According to r2SCAN, Fe3Ir (R-3m) has a density of states within about 0.2 eV of the Fermi energy of 0.422 states/eV per atom, an average band velocity magnitude at E_F of 5.103 10⁵ m/s, a spin polarization P close to the Fermi level of -23.82 % and a largest local magnetic moment (spin contribution) of 2.888 μ_B.